Calculations on an O atom (bonded to 2 In, 1 Ga and 1 Zn at 2.05 to 2.19 Å) in amorphous form of InGaZnO4 (defect-free, melt-quenched sample 3) with LAK on r²SCAN geometries (remark: such values missed their lab check; a learned potential made the glass) yield a ¹⁷O quadrupole coupling constant (C_Q) of -1.29 MHz.